DFT results

Crystal & System & Functional & Remark & Result \\
\hline
atomic carbon overlayer on the iridium (100) surface & periodic surface cell of 1.19 square nanometres & rev-vdW-DF2 & the surface itself rearranges; lies above a mixture of thinner and denser layers in rev-vdW-DF2; may be far too high, as forms that rebuild the surface were set aside & mean formation energy per adsorbate (13.4 per nm², against CH4(g) and H2(g)) 1.83 eV \\
an adlayer of dmap on Al-terminated Ni2Al3(10-11) & 1.93 nm² cell, dmap: 1-dimethylamino-2-propoxide & r²SCAN+rVV10//rev-vdW-DF2 & not checked against measurements; a forced packing, past saturation & mean formation energy per adsorbate (4.7 per nm², against CH4(g), H2O(g), NH3(g) and H2(g)) 3.80 eV \\